Relaxed structures from a DFT study of the reaction Ti(N(CH3)2)2Cl2* → Ti(CH3NCH2)(N(CH3)2)Cl2* + H* on Al-terminated Al3Ti(110) precovered with 5.0 C2H5 per nm²

They can include metastable forms and reference structures, such as a clean host or a free molecule. Learned potentials proposed many of the starting structures, and made any amorphous part.

A slab (Al66C14H35Ti18), relaxed in rev-vdW-DF2 with the first 48 atoms held:
133
Lattice="10.842 0 0 -2.7105 12.9145 0 0 0 30" pbc="T T F"
Al 1.355 2.152 6
Al 4.066 2.152 6
Al 6.776 2.152 6
Al 9.487 2.152 6
Al -1.355 6.457 6
Al 1.355 6.457 6
Al 4.066 6.457 6
Al 6.776 6.457 6
Al -1.355 10.762 6
Al 1.355 10.762 6
Al 4.066 10.762 6
Al 6.776 10.762 6
Al 0 0 7.355
Ti 2.711 0 7.355
Al 5.421 0 7.355
Ti 8.132 0 7.355
Ti 0 4.305 7.355
Al 2.71 4.305 7.355
Ti 5.421 4.305 7.355
Al 8.132 4.305 7.355
Al 0 8.61 7.355
Ti 2.711 8.61 7.355
Al 5.421 8.61 7.355
Ti 8.131 8.61 7.355
Al 1.355 2.152 8.71
Al 4.066 2.152 8.71
Al 6.776 2.152 8.71
Al 9.487 2.152 8.71
Al -1.355 6.457 8.71
Al 1.355 6.457 8.71
Al 4.066 6.457 8.71
Al 6.776 6.457 8.71
Al -1.355 10.762 8.71
Al 1.355 10.762 8.71
Al 4.066 10.762 8.71
Al 6.776 10.762 8.71
Ti 0 0 10.066
Al 2.711 0 10.066
Ti 5.421 0 10.066
Al 8.132 0 10.066
Al 0 4.305 10.066
Ti 2.71 4.305 10.066
Al 5.421 4.305 10.066
Ti 8.132 4.305 10.066
Ti 0 8.61 10.066
Al 2.711 8.61 10.066
Ti 5.421 8.61 10.066
Al 8.131 8.61 10.066
Al 9.482 6.453 11.271
Al 6.787 2.154 11.381
Al 9.461 2.158 11.351
Al -1.357 10.767 11.359
Al 4.074 10.756 11.351
Al 6.775 10.761 11.38
Al 1.336 2.145 11.453
Al 4.064 2.167 11.462
Al 1.338 6.445 11.48
Al 4.058 6.454 11.451
Al 6.794 6.458 11.453
Al 1.361 10.783 11.476
Ti 2.684 0.007 12.732
Ti 8.153 8.653 12.728
Ti 5.411 12.868 12.691
Ti -0.042 4.269 12.751
Ti 5.435 4.312 12.759
Ti 2.716 8.629 12.754
Al 10.813 0.048 12.902
Al 8.112 4.35 12.881
Al 5.401 0.017 12.965
Al 5.435 8.517 12.97
Al 0.038 8.698 13.027
Al 2.709 4.279 13.054
Al -1.357 6.51 13.817
Al 6.804 2.216 14.037
Al 9.418 2.193 14.003
Al 4.077 10.738 13.971
Al -1.389 10.826 13.988
Al 6.767 10.761 14.027
Al 1.33 6.492 14.243
Al 1.29 2.108 14.305
Al 4.096 2.114 14.311
Al 6.821 6.407 14.284
Al 4.075 6.49 14.309
Al 1.348 10.826 14.363
C 8.094 1.914 15.789
H -0.029 5.077 15.934
H 7.355 1.114 16.012
H 9.027 1.329 15.96
H 0.123 0.647 16.066
C 0.775 5.821 16.097
C 0.984 1.334 16.184
C 7.48 6.512 16.222
C 4.348 2.123 16.335
H 8.485 6.05 16.276
C 4.044 6.891 16.321
H 8.192 8.582 16.254
H 2.755 8.653 16.256
H 4.476 9.042 16.305
H 1.839 0.662 16.361
H 5.029 4.205 16.405
C 1.339 11.173 16.364
H 1.514 12.26 16.444
H 1.625 5.228 16.474
H 5.309 1.63 16.571
H 8.756 3.839 16.577
H -0.479 7.501 16.743
C 3.717 8.335 16.686
H -0.828 11.277 16.7
H 3.579 1.495 16.809
C 8.008 3.063 16.796
H 7.025 3.55 16.764
H 3.325 3.994 16.78
H 6.838 5.846 16.824
H 3.293 6.219 16.759
H 5.002 6.591 16.766
C 7.531 7.915 16.831
H 6.539 8.391 16.847
H 2.216 10.687 16.821
C 4.316 3.536 16.914
C 0.332 6.861 17.127
H -0.115 9.701 17.089
C 0.068 10.785 17.122
H -0.044 2.982 17.209
C 0.77 2.262 17.381
H 1.159 7.529 17.41
H 1.67 2.852 17.604
H 8.178 2.711 17.827
H 3.66 8.482 17.78
H 7.904 7.896 17.87
H 4.546 3.56 17.994
H -0.042 6.388 18.053
H 0.112 11.078 18.186
H 0.519 1.693 18.294
